With harmonic transition-state theory on RPBE//rev-vdW-DF2, we obtain for the MoSi2(10-11) surface reaction SiBr2Cl* → SiBrCl* + Br* (hexagonal crystal structure, Si-terminated slab) (remark: the surface itself rearranges) a log10(k_f/s⁻¹) at 200 °C of 11.7, a log10(k_f/s⁻¹) at 300 °C of 11.9, a log10(k_f/s⁻¹) at 400 °C of 12.1 and a log₁₀(k_−1/s⁻¹), reverse step, per site with θ = 1 for each reacting adsorbate, T = 300 °C of 4.2. Calculations on CHC(O)O* + O* → CC(O)O* + OH* on Mo(110) with harmonic transition-state theory on r2SCAN+rVV10//rev-vdW-DF2 (remark: the same calculation in rev-vdW-DF2 missed its lab check on barriers) yield a log10 of the forward rate coefficient in s⁻¹ per surface site at 200 °C, for unit coverages of the reactants of -1.5, a log10 of the forward rate coefficient in s⁻¹ per surface site at 300 °C, for unit coverages of the reactants of 0.9, a log10 of the forward rate coefficient in s⁻¹ per surface site at 400 °C, for unit coverages of the reactants of 2.6 and a log₁₀(k_−1/s⁻¹), reverse step, per site with θ = 1 for each reacting adsorbate, T = 300 °C of 8.4.